formula & symmetry & system & functional & remark & result \\
\hline
BiAl₂S₄ & P4/nnc, no. 126 & sulfur monovacancy & HSE06 & - & (2+/0) thermodynamic transition level above the valence band edge 1.74 eV; (2+/0) thermodynamic transition level below the conduction band edge 1.64 eV; (0/1-) thermodynamic transition level above the valence band edge 2.54 eV; (0/1-) thermodynamic transition level below the conduction band edge 0.83 eV \\
Rh₂Sn & Pnma, no. 62 & (001) slab, terminated by Rh over Sn & r2SCAN & - & change in distance of the outermost Rh atoms from the slab midplane on relaxation -0.18 Å \\
AgBi₂Se₃Cl & P2₁/m, no. 11 & chlorine monovacancy & HSE06 & - & (1+/0) thermodynamic transition level above the valence band edge 1.10 eV; (1+/0) thermodynamic transition level below the conduction band edge 0.00 eV \\
MgB₇ & Imma, no. 74 & self-trapped hole (STH) & r2SCAN & no self-trapped carrier was found & trapping energy 0.00 eV \\